DFT results

Calculations on Y substituting for Hf paired with an O vacancy at the 180° domain wall on (010) in polar orthorhombic (Pca2₁) HfO2 (Pbca-like DW, reversed tetragonal mode, in-register polar layers, q = +1, pair at nonpolar parent positions (0, 0, 0) and (-0.25, -0.25, -0.25), O site (CN = 3), ADW = 53 Å² per pair) with r2SCAN+rVV10 yield a shortest yttrium bond at the most stable domain-wall position of 2.22 Å, a Bader atomic charge of Y in the minimum-energy configuration at the domain wall of 2.27 e, a smallest Y bond length, lower-energy domain of 2.23 Å and a QTAIM (Bader) net charge of Y in its favored domain of 2.27 e. With r2SCAN+rVV10, we obtain for Y in place of Zr at the 180° domain wall on (100) in polar orthorhombic (Pca21) ZrO2 (with the tetragonal pattern reversed and the polar layers in register, charge -1, defect at (0, 0, 0) of the non-polar parent's cell, one defect per 51 Å² of wall) a shortest yttrium bond at the most stable domain-wall position of 2.16 Å, a Bader atomic charge of Y in the minimum-energy configuration at the domain wall of 2.24 e, a smallest Y bond length, lower-energy domain of 2.16 Å and a QTAIM (Bader) net charge of Y in its favored domain of 2.25 e. Calculations on Y in place of Al at the 180° domain wall on (21-30) in wurtzite AlN (an IDB* with a kink every 2½ cells, whose step moves those kinks, charge 0, one defect per 123 Å² of wall) with r2SCAN+rVV10 yield a shortest yttrium bond at the most stable domain-wall position of 2.15 Å, a Bader atomic charge of Y in the minimum-energy configuration at the domain wall of 1.98 e, a smallest Y bond length, lower-energy domain of 2.16 Å and a QTAIM (Bader) net charge of Y in its favored domain of 1.97 e. With r2SCAN+rVV10, we obtain for Y in place of Hf paired with a vacancy of O at the 180° domain wall on (010) in polar orthorhombic (Pca21) Hf0.5Zr0.5O2 (with the tetragonal pattern kept and the polar layers in register, cations ordered in planes that alternate along c, charge +1, defect at (0, 0, 0) and (0.25, -0.25, 0.25) of the non-polar parent's cell, 3-fold O site, one defect per 53 Å² of wall) a shortest yttrium bond at the most stable domain-wall position of 2.14 Å, a Bader atomic charge of Y in the minimum-energy configuration at the domain wall of 2.24 e, a smallest Y bond length, lower-energy domain of 2.12 Å and a QTAIM (Bader) net charge of Y in its favored domain of 2.22 e.